Calculated properties

Compound; Case; Functional; Remark; Result
amorphous HfO2/amorphous In3GaZn2O8 heterostructure; "O vacancy (charge 0; 0.5 Å into the amorphous In3GaZn2O8 from the interface; nearest its centre are Ga at 1.4 Å, Zn at 1.6 Å and Hf at 2.1 Å) in a stack"; PBEsol on HSE06 geometries; "atoms' shifts narrowly missed their lab check; one small model of the interface"; "initial-state Zn 2p binding energy shift due to the defect, for a single atom 3.7 Å from the defect centre 0.03 eV; initial-state O 1s binding energy shift due to the defect, for a single atom 3.7 Å from the defect centre 0.00 eV; initial-state Hf 4f binding energy shift due to the defect, for a single atom 3.7 Å from the defect centre -0.01 eV; initial-state Hf 4f binding energy shift due to the defect, for a single atom 3.9 Å from the defect centre 0.00 eV; initial-state O 1s binding energy shift due to the defect, for a single atom 3.9 Å from the defect centre -0.05 eV"
amorphous SiO2 on amorphous InGaZnO4 (model 2); "O vacancy with added 2 Cl (charge 0; 1.9 Å into the amorphous InGaZnO4 from the interface; nearest its centre are Cl at 1.4 Å, Zn at 1.7 Å and Zn at 2.1 Å) in a stack"; PBEsol on HSE06 geometries; "atoms' shifts narrowly missed their lab check; one small model of the interface; includes a wider rearrangement of the stack"; "initial-state Zn 2p binding energy shift due to the defect, for a single atom 1.7 Å from the defect centre 0.58 eV; initial-state Zn 2p binding energy shift due to the defect, for a single atom 2.1 Å from the defect centre 0.60 eV; initial-state O 1s binding energy shift due to the defect, for a single atom 2.5 Å from the defect centre 0.18 eV; defect-induced initial-state O 1s binding-energy shift for one atom 2.9 Å from the defect center (3rd highest value among 3 site types at that distance) -0.55 eV; initial-state O 1s CLS due to the defect, average of 2 atoms at r = 2.9 Å from the defect center, the 2nd highest of 3 sets at that distance -0.09 eV; defect-induced O 1s XPS binding energy shift in the initial-state approximation for the one atom of the highest-valued of 3 types located 2.9 Å from the center of the defect 0.07 eV"